Crystal & Functional & Remark & G_ads (harmonic), 10 Pa, 200 °C [eV] & G_ads (harmonic), 10 Pa, 300 °C [eV] & G_ads (harmonic), 10 Pa, 400 °C [eV] \\
\hline
CH3 on Mo(110) & optB88-vdW//rev-vdW-DF2 & the same calculation in rev-vdW-DF2 missed its lab check on binding energies & -1.34 & -1.09 & -0.85 \\
CH4/MoSi2(110) (tetragonal phase, Mo/Si-terminated) & r2SCAN+rVV10//rev-vdW-DF2 & the same calculation in rev-vdW-DF2 missed its lab check on binding energies & 0.62 & 0.80 & 0.98 \\
CH3OH adsorbed on Ru(10-11) & optB88-vdW//rev-vdW-DF2 & the same calculation in rev-vdW-DF2 missed its lab check on binding energies & 0.32 & 0.55 & 0.78 \\